Simulation summary

Y2O2Te [I4/mmm] by G0W0 from r2SCAN (with r2SCAN's spin-orbit coupling added) → calculated least direct gap by G0W0 with spin-orbit coupling 3.39 eV, calculated excess of the least direct gap over the band gap by G0W0 with spin-orbit coupling 1.16 eV
Na2YbCdSb2 [Pmc21], temperature: 300 by Boltzmann equation in PET-OMat, on a structure that the potential relaxed and DFT didn't → mean lattice thermal conductivity at 300 K by the Boltzmann equation in a learned potential 0.52 W/(m K), lattice thermal conductivity in its best direction at 300 K by the Boltzmann equation in a learned potential 0.65 W/(m K), lattice thermal conductivity in its worst direction at 300 K by the Boltzmann equation in a learned potential 0.38 W/(m K), ratio of the best direction's lattice thermal conductivity to the worst's at 300 K by the Boltzmann equation in a learned potential 1.70, mean lattice thermal conductivity with one isotope of each element at 300 K by the Boltzmann equation in a learned potential 0.52 W/(m K), mean width of the phonons, as a share of their frequency, at 300 K by the Boltzmann equation in a learned potential 6.1 %
KTiO2(OH) [Pmma, orthorhombic] by r2SCAN → magnetic moment 0.00 μB per atom
LiNbRhIn [F-43m, cubic], start: r²SCAN by G0W0 from r2SCAN → least direct gap by G0W0 from r2SCAN 1.24 eV, excess of the least direct gap over the band gap by G0W0 from r2SCAN 0.44 eV
SnBrF [P4/nmm] by HSE06 → calculated band gap 2.74 eV
BaYCuTe3 [Cmcm, orthorhombic] by r2SCAN → density-of-states mass of the electrons 0.593 mₑ, electron mass in the lightest direction 0.30 mₑ, electron mass in the heaviest direction 0.84 mₑ, electrons' distance to the next band at their edge 0.65 eV, density-of-states mass of the holes 0.603 mₑ, hole mass in the lightest direction 0.322 mₑ
Cs2K4HgS3 [R3m, rhombohedral], gap: HSE06, wavelength: 589, thickness: 500 by r2SCAN+rVV10 with independent particles and HSE06's gap, at long wavelengths → long-wave refractive index by independent particles 1.93, long-wave birefringence by independent particles 0.086
SnPH2I [Immm, orthorhombic] by r2SCAN with independent particles and optB86b-vdW's gap, at long wavelengths → long-wave birefringence by independent particles 1.166, long-wave refractive index by independent particles 2.88
V2IrB2 [P4/mbm, tetragonal] by r2SCAN → density 10.22 g/cm³, energy above competing phases 96 meV/atom, cohesive energy 6.47 eV/atom, states at Fermi level 0.74 per eV per atom
NaMgP [P4/nmm, tetragonal] by HSE06 → calculated least direct gap 2.47 eV
MoAs2Te2 [P3m1] by r2SCAN+rVV10 → calculated band gap 0.65 eV
chalcopyrite LiInTe2 by HSE06 → calculated least direct gap 2.31 eV; vs measured: band gap 1.5 eV (tetragonal, direct)
ZnGaBS4 [I-4, tetragonal] by HSE06 → calculated band gap 3.74 eV
Li4SiS4 [Pnma, orthorhombic] by an independent-particle absorption spectrum (r2SCAN, shifted to HSE06's gap) → birefringence at 589 nm 0.043, refractive index at 589 nm 2.06, calculated height of the onset of absorption above the band gap 0.53 eV
LiBiO2 [Ibam, orthorhombic] by HSE06 → calculated band gap 3.16 eV
MnInGaO4 [R3m, rhombohedral], double counting: following, kelvin: 600 by PBEsol+DMFT at 600 K, paramagnetic → paramagnet's gap by DMFT 1.7 eV, paramagnet's largest lasting local moment along one axis by DMFT 4.8 μB, largest instantaneous local moment along one axis by DMFT 4.84 μB
Tl4Br3Cl [P4/mmm] by r2SCAN+rVV10 → static dielectric constant 38.6
K3BiO4 [P2/c, monoclinic] by r2SCAN → formation energy -1.43 eV per atom
A15 Mo3Al by PBEsol → logarithmic mean energy of the phonons that couple 24.8 meV, product of λ and the phonons' mean square energy 206 meV²
Sc2MoC2N [P6_3/mmc, hexagonal] by linear response in PBEsol → electron-phonon coupling λ 1.77
BiTeI [P3m1, trigonal] by r2SCAN, of the electrons alone, at long wavelengths → birefringence 0.767, refractive index 3.235
CuIn3Ir2S8 [Imm2, orthorhombic] by HSE06 → calculated band gap 1.40 eV
CaZn2N2 [P-3m1, trigonal] by r2SCAN → static dielectric constant 21.3
PbCeV2O8 [I-4m2] by r2SCAN → density 5.48 g/cm³, energy above competing phases -4 meV/atom, cohesive energy 5.91 eV/atom